Si–B–O glass (18.8 at.% Si, 17.4 at.% B and 63.8 at.% O) / r2SCAN with HSE06's shift (remark: a learned potential made the glass) / calculated Tauc-plot optical bandgap: 8.289 eV / refractive index at 633 nm: 1.464
Si–Ge–Mg–O glass (17.7 at.% Si, 11.7 at.% Ge, 6 at.% Mg and 64.7 at.% O) / r2SCAN with HSE06's shift (remark: a learned potential made the glass) / calculated Tauc-plot optical bandgap: 5.135 eV / refractive index at 633 nm: 1.569
amorphous Ta65Al19Si16 oxide / r2SCAN with HSE06's shift (remark: a learned potential made the glass) / calculated Tauc-plot optical bandgap: 4.854 eV / refractive index at 633 nm: 1.923
amorphous Hf86Ti14 oxide / r2SCAN with HSE06's shift (remark: a learned potential made the glass) / calculated Tauc-plot optical bandgap: 4.240 eV / refractive index at 633 nm: 2.151